Computed values

## monoclinic ZrO2, C(O) center, charge +3, spin 1/2, on the O site with 3 Zr at a mean 2.09 Å, about C1 symmetry, nucleus: Zr with 6 O at 2.06 to 2.21 Å and 1 C at 2.33 Å, 2.33 Å from the atom with the most spin
DD-PBE0 on HSE06 geometries results
quadrupole coupling eQVzz/h of ⁹¹Zr: 39.1 MHz
net spin on the atom (in its Voronoi cell): 0.111 electrons